Computed values

compound & symmetry & theory & result \\
\hline
monoclinic InAu$_{3}$Ag & No. 11 & r2SCAN & imaginary part of the interband dielectric function at 0.5 eV 117; imaginary part of the interband dielectric function at 0.75 eV 71; imaginary part of the interband dielectric function at 1 eV 43; imaginary part of the interband dielectric function at 1.25 eV 23; imaginary part of the interband dielectric function at 1.5 eV 15; imaginary part of the interband dielectric function at 2 eV 8.3 \\
orthorhombic SnGa$_{2}$Au$_{4}$ & No. 65 & r2SCAN & imaginary part of the interband dielectric function at 0.5 eV 108; imaginary part of the interband dielectric function at 0.75 eV 93; imaginary part of the interband dielectric function at 1 eV 67; imaginary part of the interband dielectric function at 1.25 eV 45; imaginary part of the interband dielectric function at 1.5 eV 32; imaginary part of the interband dielectric function at 2 eV 17 \\
Ca2Zn5Ge & Cmcm & r2SCAN & imaginary part of the interband dielectric function at 0.5 eV 80; imaginary part of the interband dielectric function at 0.75 eV 58; imaginary part of the interband dielectric function at 1 eV 44; imaginary part of the interband dielectric function at 1.25 eV 27; imaginary part of the interband dielectric function at 1.5 eV 18; imaginary part of the interband dielectric function at 2 eV 16 \\
trigonal Sc$_{3}$P$_{2}$Se & No. 164 & r2SCAN & imaginary part of the interband dielectric function at 0.5 eV 1.8; imaginary part of the interband dielectric function at 0.75 eV 24; imaginary part of the interband dielectric function at 1 eV 9.9; imaginary part of the interband dielectric function at 1.25 eV 4.4; imaginary part of the interband dielectric function at 1.5 eV 4.1; imaginary part of the interband dielectric function at 2 eV 7.0 \\
TaS5 & P21/m & r2SCAN+rVV10 & imaginary part of the interband dielectric function at 3 eV 4.8; imaginary part of the interband dielectric function at 5 eV 6.5 \\
tetragonal Bi$_{3}$InPd$_{4}$Sr$_{2}$ & No. 115 & r2SCAN+rVV10 & imaginary part of the interband dielectric function at 0.5 eV 76; imaginary part of the interband dielectric function at 0.75 eV 42; imaginary part of the interband dielectric function at 1 eV 24; imaginary part of the interband dielectric function at 1.25 eV 21; imaginary part of the interband dielectric function at 1.5 eV 17; imaginary part of the interband dielectric function at 2 eV 7.4 \\
orthorhombic SrBa$_{2}$Ge$_{2}$ & No. 71 & r2SCAN & imaginary part of the interband dielectric function at 3 eV 10; imaginary part of the interband dielectric function at 5 eV 4.3 \\
Zr3Mn2Ag & P4/mmm & r2SCAN & imaginary part of the interband dielectric function at 0.5 eV 48; imaginary part of the interband dielectric function at 0.75 eV 35; imaginary part of the interband dielectric function at 1 eV 30; imaginary part of the interband dielectric function at 1.25 eV 24; imaginary part of the interband dielectric function at 1.5 eV 24; imaginary part of the interband dielectric function at 2 eV 19 \\
Mg8Ir2Au & C2/m & r2SCAN & imaginary part of the interband dielectric function at 3 eV 12; imaginary part of the interband dielectric function at 5 eV 4.1 \\
tetragonal InAu$_{8}$ & No. 139 & r2SCAN & imaginary part of the interband dielectric function at 0.5 eV 69; imaginary part of the interband dielectric function at 0.75 eV 21; imaginary part of the interband dielectric function at 1 eV 8.6; imaginary part of the interband dielectric function at 1.25 eV 5.1; imaginary part of the interband dielectric function at 1.5 eV 3.6; imaginary part of the interband dielectric function at 2 eV 2.9 \\
ErCu4Ag & F-43m & r2SCAN & imaginary part of the interband dielectric function at 0.5 eV 157; imaginary part of the interband dielectric function at 0.75 eV 55; imaginary part of the interband dielectric function at 1 eV 20; imaginary part of the interband dielectric function at 1.25 eV 10; imaginary part of the interband dielectric function at 1.5 eV 11; imaginary part of the interband dielectric function at 2 eV 22 \\
monoclinic Al$_{2}$V$_{3}$ & No. 15 & r2SCAN & imaginary part of the interband dielectric function at 0.5 eV 66; imaginary part of the interband dielectric function at 0.75 eV 49; imaginary part of the interband dielectric function at 1 eV 40; imaginary part of the interband dielectric function at 1.25 eV 36; imaginary part of the interband dielectric function at 1.5 eV 31; imaginary part of the interband dielectric function at 2 eV 27 \\